[PBE] Ga4N2PAs (P3m1), +2.25% uniaxial strain along [0001]: volume per atom = 16.9 A^3/atom